DFT-r2SCAN run on Föppl-structure LiO, under +1.5% shear between [0001] and [11-20] finished: nearest-neighbor distance averaged over all atoms = 1.778 Å, minimum distance from O to its nearest neighbors = 1.528 Å, largest O–ligand distance in the first coordination shell = 1.528 Å
DFT-r2SCAN run on scheelite-type LuVO4, +2.4% isotropic strain within the (110) plane finished: min. optical phonon freq. at Γ (imag. as negative) = 100.1 cm⁻¹, mean high-frequency relative permittivity = 4.772, n_avg (long-wavelength limit, mean over directions) = 2.184
DFT-HSE06 run on SrCd2PbTeSe3 [Pm] finished: average of the 6 shortest interatomic distances from the Cd site = 3.237 Å
DFT-HSE06 run on L21 NbRu2Al finished: min. optical phonon freq. at Γ (imag. as negative) = 210.4 cm⁻¹
PET-MAD-S 1.6 (machine-learned potential) run on SrCu2Se2 (strontium copper selenide) [#139] (remark: without LO-TO splitting) finished: highest Γ-point phonon frequency = 193 cm⁻¹
DFT-HSE06 run on IrNiGe4 (iridium nickel germanide) [#123] finished: volume = 16.1 Å^3/atom
DFT-PBEsol run on Pb2MgSSe2 [#44], ε_[100] = -0.75%, uniaxial finished: E_strained − E_unstrained = 0.314 meV/atom, uniaxial stress σ (positive in tension) = -0.540 GPa
DFT-r2SCAN run on Sc2FeRuIn2 intermetallic [#38] (remark: doubtful: the gap is so narrow that the bands may be inverted) finished: hole effective mass (harmonic mean over directions) = 0.344 m_e
SOGGA run on Al4NP2Sb [#115], +1.6% isotropic strain within the (110) plane finished: min. optical phonon freq. at Γ (imag. as negative) = 53.22 cm⁻¹
DFT-r2SCAN run on Ba2SrWO6 [Fm-3m], on the lattice of Ba2CaWO6 finished: nearest-neighbor distance averaged over all atoms = 2.154 Å, average of the 6 shortest interatomic distances from the Sr site = 2.305 Å
WC run on Zr3CuZn2 intermetallic [#123] (remark: doubtful: it includes the strain energy of another functional's geometry) finished: ΔHf = -0.24 eV per atom
DFT-r2SCAN run on RaSnF6 (radium tin fluoride) [#148] finished: lattice constant a = 7.539 Å, cell length c = 7.532 Å, theoretical density = 6.165 g/cm3, nearest-neighbor distance averaged over all atoms = 2.087 Å, minimum distance from Ra to its nearest neighbors = 2.864 Å, largest Ra–ligand distance in the first coordination shell = 2.991 Å
MS2 run on La3ZnCdSn2 intermetallic [#44] (remark: doubtful: it includes the strain energy of another functional's geometry) finished: enthalpy of mixing ΔH_mix from the Immm end members La3Zn2Sn2 and La3Cd2Sn2 = 2.881 meV/atom
DFT-PBEsol run on Zn2Hg4Se3S3 [P1], on the lattice of Cd2Hg4Se3S3 finished: min. optical phonon freq. at Γ (imag. as negative) = 28.80 cm⁻¹
PET-OMat-S (machine-learned potential) run on KBaTi2O6 (potassium barium titanium oxide) [#225] (remark: without LO-TO splitting) finished: highest Γ-point phonon frequency = 715 cm⁻¹
PET-OMat-S+D3(BJ) (machine-learned potential) run on ordered CoPSe0.75S0.25 [#146] finished: polycrystalline shear wave velocity = 4.258 km s⁻¹, Debye temperature ΘD from the average sound velocity = 584.3 K
MACE-MPA-0 (machine-learned potential) run on CaZnCN [#129] (remark: without LO-TO splitting) finished: highest Γ-point phonon frequency = 1117 cm⁻¹
PET-OMAD-S (machine-learned potential) run on Nb8Ni3Ru intermetallic [#12], -3% isotropic strain within the (001) plane finished: volume = 15.0 Å^3/atom
DFT-PBEsol run on La5Ag intermetallic [#123] finished: K0 = 32 GPa
DFT-r2SCAN run on ordered Ga0.5Al0.5BAs2 [#38] finished: lattice constant a = 3.661 Å, lattice parameter b = 7.316 Å, cell length c = 10.78 Å, theoretical density = 4.806 g/cm3, nearest-neighbor distance averaged over all atoms = 2.219 Å
GAM run on NiSi (nickel silicide) [#74], in the NiAl lattice (remark: doubtful: it relaxed to a cell whose proportions differ from the given one's by over 8%) finished: N(E) within ~0.2 eV of EF = 0.508 states/eV per atom, mean Fermi velocity ⟨vF⟩ = 4.588 10⁵ m/s
DFT-r2SCAN run on ZnTiF6 [Fm-3m], +1.5% biaxial strain in the (001) plane (remark: without LO-TO splitting) finished: highest Γ-point phonon frequency = 664 cm⁻¹
DFT-PBEsol run on ordered Ba0.5Ca0.5As [#187] finished: ΔHf = -1.08 eV per atom
DFT (LDA) run on cubic BaZrO3 finished: mean high-frequency relative permittivity = 4.918, n_avg (long-wavelength limit, mean over directions) = 2.218, ne − no = 0.000 [measured: electronic permittivity 4]
HSE06+D3 run on BaOCl [#12] finished: calculated minimum direct band gap = 4.582 eV
DFT-HSE06 run on NaMnSe2 (sodium manganese selenide) [#119] finished: ΔHf = -0.80 eV per atom
DFT-r2SCAN run on alpha-SrUO4 finished: low-frequency dielectric constant = 19.3
optB88-vdW run on WMnFeAl intermetallic [#216], +1% isotropic strain within the (001) plane finished: volume = 12.7 Å^3/atom
PBEsol+SOC run on CoS [P4/nmm] finished: magnetic moment per atom = 0.22 Bohr magnetons per atom
rVV10 run on CSe [#62] (remark: without LO-TO splitting) finished: highest Γ-point phonon frequency = 994 cm⁻¹
DFT-r2SCAN run on Ga2Se2Te [#109], ε_[001] = +0.5%, uniaxial finished: avg. transverse strain εT = -0.080 %
DFT-PBEsol run on Cs6OTe2 [#225] finished: volume = 40.7 Å^3/atom